Computed values

melt-quenched amorphous Hf–Al–Zr–O (21.7 at.% Hf, 6.5 at.% Al, 6.2 at.% Zr and 65.6 at.% O); r²SCAN with HSE06's shift (remark: a learned potential made the glass); calculated Tauc gap: 5.375 eV; n at 633 nm: 2.070
melt-quenched amorphous Si–Al–O–N (19.7 at.% Si, 18.9 at.% Al, 48.5 at.% O and 12.9 at.% N); DFT-r2SCAN (remark: a learned potential made the glass); formation energy per atom: -2.550 eV/atom